According to PBEsol, TaRuNiAl (P4mm) has a formation energy per atom of -0.45 eV atom⁻¹.
At the PBE level, rock-salt SiC shows a DOS within ~0.2 eV of E_F of 0.155 states/eV per atom, a Fermi velocity averaged over the Fermi surface of 4.992 10⁵ m/s and a structural energy difference relative to the P63mc form of 746.0 meV atom⁻¹.